Calculated properties

We ran r2SCAN meta-GGA on CaCo$_2$Ga$_9$ in P6/mmm and found that its elastic constant C$_{11}$ is 167 GPa, its elastic constant C$_{12}$ is 79.0 GPa, its elastic constant C$_{13}$ is 43.8 GPa, its elastic constant C$_{33}$ is 142 GPa and its elastic constant C$_{44}$ is 51.4 GPa. When CrIrRh$_4$ in Cmmm is calculated with r2SCAN meta-GGA, the elastic constant C$_{11}$ is 420 GPa, the elastic constant C$_{12}$ is 175 GPa, the elastic constant C$_{13}$ is 192 GPa, the elastic constant C$_{22}$ is 429 GPa, the elastic constant C$_{23}$ is 175 GPa and the elastic constant C$_{33}$ is 424 GPa. When Co$_2$Ga$_3$La$_3$ in C2/m is calculated with r2SCAN meta-GGA, the elastic constant C$_{46}$ is -2.0 GPa. We ran r2SCAN meta-GGA on Y2Ni2B2CN in P4mm and found that its elastic constant C$_{11}$ is 293 GPa, its elastic constant C$_{12}$ is 128 GPa, its elastic constant C$_{13}$ is 115 GPa, its elastic constant C$_{33}$ is 305 GPa, its elastic constant C$_{44}$ is 98.6 GPa and its elastic constant C$_{66}$ is 139 GPa. When SSc$_4$Te$_5$ in C2/m is calculated with r2SCAN+rVV10, the elastic constant C$_{44}$ is 25.5 GPa, the elastic constant C$_{55}$ is 21.8 GPa, the elastic constant C$_{66}$ is 27.6 GPa, the elastic constant C$_{15}$ is 1.5 GPa, the elastic constant C$_{25}$ is -0.5 GPa and the elastic constant C$_{35}$ is -1.7 GPa. When AsCo$_2$P in P2$_1$/m is calculated with r2SCAN meta-GGA, the elastic constant C$_{46}$ is -6.8 GPa. When PaRb$_2$S$_6$Sc$_2$ in C2/m is calculated with r2SCAN+rVV10, the elastic constant C$_{46}$ is 7.0 GPa. We ran r2SCAN+U on F$_6$GaTi in P$\bar{1}$ and found that its elastic constant C$_{24}$ is 26.3 GPa, its elastic constant C$_{25}$ is -6.4 GPa, its elastic constant C$_{26}$ is -6.3 GPa, its elastic constant C$_{34}$ is -0.4 GPa, its elastic constant C$_{35}$ is 1.7 GPa and its elastic constant C$_{36}$ is 0.1 GPa. When Zr7N8 in P-1 is calculated with r2SCAN meta-GGA, the elastic constant C$_{45}$ is -12.5 GPa, the elastic constant C$_{46}$ is 5.4 GPa and the elastic constant C$_{56}$ is 3.7 GPa. We ran r2SCAN+rVV10 on GaS$_3$Y in Ama2 (remark: elastically unstable) and found that its elastic constant C$_{11}$ is 101 GPa, its elastic constant C$_{12}$ is 15.4 GPa, its elastic constant C$_{13}$ is 19.4 GPa, its elastic constant C$_{22}$ is 25.5 GPa, its elastic constant C$_{23}$ is 7.7 GPa and its elastic constant C$_{33}$ is 74.8 GPa. We ran r2SCAN meta-GGA on HfRh5Zn2 in I4/mmm and found that its elastic constant C$_{11}$ is 333 GPa, its elastic constant C$_{12}$ is 135 GPa, its elastic constant C$_{13}$ is 183 GPa, its elastic constant C$_{33}$ is 266 GPa, its elastic constant C$_{44}$ is 137 GPa and its elastic constant C$_{66}$ is 113 GPa. We ran r2SCAN meta-GGA on RuY$_8$Zn$_2$ in C2/m and found that its elastic constant C$_{44}$ is 35.0 GPa, its elastic constant C$_{55}$ is 9.0 GPa, its elastic constant C$_{66}$ is 39.0 GPa, its elastic constant C$_{15}$ is -0.5 GPa, its elastic constant C$_{25}$ is 2.3 GPa and its elastic constant C$_{35}$ is -5.4 GPa. When BiNiIn2S6 in P21/m is calculated with r2SCAN+rVV10, the elastic constant C$_{44}$ is 24.2 GPa, the elastic constant C$_{55}$ is 13.6 GPa, the elastic constant C$_{66}$ is 12.0 GPa, the elastic constant C$_{15}$ is 8.3 GPa, the elastic constant C$_{25}$ is -1.6 GPa and the elastic constant C$_{35}$ is -2.5 GPa. When HfSi$_4$TiZr$_4$ in P4/m is calculated with r2SCAN meta-GGA, the elastic constant C$_{16}$ is -1.7 GPa. When PPtSc$_2$ in Amm2 is calculated with r2SCAN meta-GGA, the elastic constant C$_{11}$ is 195 GPa, the elastic constant C$_{12}$ is 98.4 GPa, the elastic constant C$_{13}$ is 108 GPa, the elastic constant C$_{22}$ is 188 GPa, the elastic constant C$_{23}$ is 70.5 GPa and the elastic constant C$_{33}$ is 223 GPa. When KAl(BH4)4 in Fddd is calculated with r2SCAN meta-GGA, the elastic constant C$_{11}$ is 20.1 GPa, the elastic constant C$_{12}$ is 7.1 GPa, the elastic constant C$_{13}$ is 8.2 GPa, the elastic constant C$_{22}$ is 11.5 GPa, the elastic constant C$_{23}$ is 9.3 GPa and the elastic constant C$_{33}$ is 11.6 GPa.